| Crystal | Symmetry | System | Theory | Ionization potential [eV] |
|---|---|---|---|---|
| Na3Bi(10-11) | #165 | 10.3 Å film | r2SCAN+D4 | 3.27 |
| Mg2Si3O8 | C2/m | (110) surface, 9.4 Å film | hybrid DFT (HSE06) | 8.45 |
| RbPS3(110) | #71 | 5.4 Å film | TASK | 5.52 |
| ZrTi2SnSe8 | - | neutral Ti vacancy in a sheet, 24-atom cell | HSEsol | 6.33 |